Calculations on Pb2OSe (C2/c) with DFT-r2SCAN yield a ρ of 8.53 g/cm^3, a signed distance to the hull of all other phases (positive above) of 47 meV/atom and a cohesive energy per atom of 3.67 eV/atom.
With DFT-r2SCAN, we obtain for A-site-ordered perovskite TmCu₃Fe₄O₁₂ (Im3̄, cubic) a ρ of 6.72 g/cm^3, a signed distance to the hull of all other phases (positive above) of 21 meV/atom and a N(EF) of 0.18 per eV per atom.
Calculations on Ag2InGaSe4 (I-4) with r2SCAN+rVV10 yield a ρ of 5.70 g/cm^3, a signed distance to the hull of all other phases (positive above) of 1 meV/atom and a cohesive energy per atom of 3.35 eV/atom.
With DFT-r2SCAN, we obtain for Sc₅Rh (C2/m, monoclinic) a ρ of 4.09 g/cm^3, a signed distance to the hull of all other phases (positive above) of 51 meV/atom and a N(EF) of 0.81 per eV per atom.
With r2SCAN+rVV10, we obtain for Cu₂BeGeTe₄ (I4̄2m, tetragonal) a ρ of 5.90 g/cm^3, a signed distance to the hull of all other phases (positive above) of 32 meV/atom and a cohesive energy per atom of 3.45 eV/atom.
With r2SCAN+rVV10, we obtain for Er6Ga2Al (Immm) a ρ of 8.49 g/cm^3, a signed distance to the hull of all other phases (positive above) of 1 meV/atom and a N(EF) of 0.46 per eV per atom.
Calculations on Cs2CoO3 (Cmce) with r2SCAN+U yield a ρ of 4.76 g/cm^3 and a signed distance to the hull of all other phases (positive above) of -17 meV/atom.
Calculations on PbPtTe (P2₁3, cubic) with r2SCAN+rVV10 yield a ρ of 12.05 g/cm^3, a signed distance to the hull of all other phases (positive above) of -26 meV/atom, a cohesive energy per atom of 4.33 eV/atom and a N(EF) of 0.18 per eV per atom.
Calculations on Hf₄SiN₂ (Cmcm, orthorhombic) with DFT-r2SCAN yield a ρ of 12.45 g/cm^3, a signed distance to the hull of all other phases (positive above) of 85 meV/atom, a cohesive energy per atom of 7.02 eV/atom and a N(EF) of 0.38 per eV per atom.
With DFT-r2SCAN, we obtain for lithium aluminum diselenide (Pna2₁, orthorhombic) a ρ of 3.42 g/cm^3, a signed distance to the hull of all other phases (positive above) of -101 meV/atom and a cohesive energy per atom of 3.82 eV/atom.
With optB86b-vdW, we obtain for Bi₃AsTe₆ (R3m, rhombohedral) a ρ of 7.41 g/cm^3 and a signed distance to the hull of all other phases (positive above) of 14 meV/atom.
Calculations on Sc₃GaO (Pm3̄m, cubic) with r2SCAN+rVV10 yield a ρ of 4.53 g/cm^3, a signed distance to the hull of all other phases (positive above) of -36 meV/atom, a cohesive energy per atom of 5.38 eV/atom and a N(EF) of 0.57 per eV per atom.